DFT results

PBEsol + transition-state theory with r2SCAN vibrations predicts that a vacant Al site on the Al/Ru-terminated (112) facet of Ru$_{2}$Al$_{3}$ (structure type Os$_{2}$Al$_{3}$) (unreconstructed surface, lowest-energy termination) (remark: the same calculation in r2SCAN missed its lab check on pure metals' adatoms; this ideal face wouldn't be stable in equilibrium; uses lower magnetic states in which it wasn't relaxed) has a log10 D$_{defect}$ (cm²/s) at 300 °C, ⊥ [$\bar{1}$10] of -17.0, a log10 of the surface-layer thickness–diffusivity product for mass transport (δD, cm^3 s^-1), 100 °C, across [$\bar{1}$10], at exact stoichiometry of -50.8, a log10 of the surface-layer thickness–diffusivity product for mass transport (δD, cm^3 s^-1), 300 °C, across [$\bar{1}$10], at exact stoichiometry of -36.0 and a log10 of the surface-layer thickness–diffusivity product for mass transport (δD, cm^3 s^-1), 400 °C, across [$\bar{1}$10], at exact stoichiometry of -31.9.
r2SCAN+rVV10 gives MoCl$_{5}$ adsorbate on the (0001) surface of α-quartz SiO$_{2}$ with a geminal silanol coverage of 9.7 per nm² (molecular adsorption, coverage 0.70 nm⁻²) a d$_{min}$(Mo_ads-O_surf) of 2.29 angstrom, an O-H(surf)···Cl hydrogen bond length (shortest, H···Cl) of 2.17 angstrom and a maximum change in Mo–Cl bond length upon adsorption of 0.064 angstrom.
r2SCAN on r2SCAN+rVV10 geometries predicts that a surface O atom (bonded to H and Al, and to Al of the adsorbate; 0.1 Å below the adsorbate-free surface's top heavy atom) beside intact adsorbed AlMe3 on a-Al$_{2}$O$_{3}$ with OH coverage of 7.2 nm⁻² (surface coverage 0.90 nm⁻²) (remark: one small patch, and a learned potential made the glass; the surface is metastable, as it has a lower form; at best metastable, as a reacted form is lower; a bond of the surface opens) has a ground-state QTAIM charge of O of -1.53 e and a net Bader charge of the core-ionized oxygen atom, core-hole charge included of -0.92 e.
PBE0-D3(BJ) gives the gas-phase reaction SnH2(PMe3) → SnH2 + PMe3 a d(Sn-P) to the leaving ligand in the reactant of 2.616 angstrom, a summed Wiberg-Mayer bond order to the departing ligand of 0.74, an inverse compliance constant of the breaking bond of 91 N/m, a sum of Bader atomic charges over the leaving ligand in the reactant of 0.19 e and an electronic dissociation energy to unrelaxed fragments of 145 kJ/mol.
r2SCAN+rVV10 gives Li adatom on free-standing DV-graphene with 4 rim C atoms exchanged for N (at the relaxed adatom position) (remark: this method missed its lab check) a perpendicular distance from the mid-plane of the sheet of 0.00 angstrom.
rev-vdW-DF2 predicts that Si(nPr)(OMe)3 adsorbed on bare TiN(100) (coverage 0.56 per nm², intact) has a d$_{min}$(O_ads-Ti_surf) of 2.08 angstrom.
r2SCAN on PBEsol geometries predicts that the Ir vacancy at the 60° 1/2⟨110⟩ dislocation in Ir (Fm$\bar{3}$m, No. 225) (1/2⟨110⟩(111) slip system, dislocation line along ⟨110⟩, one defect every 8.1 Å along the dislocation) (remark: this method missed its lab check in other metals) has an E$_{b}$ to the dislocation, positive if attractive of 0.96 eV.
LAK on r2SCAN geometries gives an O atom (neighbours Zn at 2.00 Å (which has 4 O), In at 2.03 Å (6 O), In at 2.09 Å (5 O); 3.78 Å from the defect) at an O vacancy (charge 0; the missing O was bonded to 3 In; nearest metals In at 1.9 Å, In at 2.1 Å, In at 2.4 Å, Ga at 3.3 Å and Ga at 3.6 Å) in low-density amorphous InGaZnO$_{4}$ (4.75 g/cm³) (remark: such values missed their lab check; a learned potential made the glass) an electric quadrupole coupling constant C_Q of the O-17 nucleus of 3.53 MHz and an electric-field-gradient (EFG) asymmetry η of 0.49.